## trigonal Pb<sub>6</sub>SeS<sub>2</sub>Te<sub>3</sub> (No. 157)
LDA results
hole mass (harmonic mean over directions): 0.369 m_e

## 4H-GeC
LDA+SOC results
hole mass (harmonic mean over directions): 0.454 m_e

## monoclinic MgSnO<sub>2</sub> (No. 8)
LDA results
hole mass (harmonic mean over directions): 0.843 m_e

## Ga4P3As (Amm2), at 1.5 GPa
r2SCAN results
hole mass (harmonic mean over directions): 0.206 m_e

## rhombohedral Ga<sub>2</sub>InYN<sub>4</sub> (No. 160)
optB88-vdW results
remark: doubtful
hole mass (harmonic mean over directions): 0.788 m_e

## Y2Sc2InN5 (R3m)
LAK results
hole mass (harmonic mean over directions): 0.461 m_e

## monoclinic Pb<sub>7</sub>S<sub>6</sub>Se (No. 12), uniaxial [001] strain of +2%
mBJ results
hole mass (harmonic mean over directions): 0.188 m_e

## trigonal Zn<sub>5</sub>Mg<sub>3</sub>O<sub>8</sub> (No. 156)
PBEsol results
hole mass (harmonic mean over directions): 0.873 m_e

## tetragonal CdGePb<sub>2</sub>O<sub>4</sub> (No. 107)
LDA results
hole mass (harmonic mean over directions): 2.107 m_e

## cubic GaP
PW91 results
hole mass (harmonic mean over directions): 0.194 m_e
expt.: hole mass = 0.62 m_e (zincblende)

## monoclinic BaPO<sub>3</sub> (No. 14), uniaxial [100] strain of +3%
AM05 results
hole mass (harmonic mean over directions): 3.166 m_e

## triclinic SrH<sub>4</sub>As<sub>2</sub>O<sub>8</sub> (No. 2)
PBE results
remark: doubtful
hole mass (harmonic mean over directions): 8.117 m_e